DFT results

Task: estimate the HISS result for the (10-10) surface of La6IrSn2 (space group P-62m) (14.7 Å film).
Answer: computed band gap 0.0 eV

Task: estimate the DFT-LDA result for Sc4Au3In (space group C2/m).
Answer: computed band gap 0.0 eV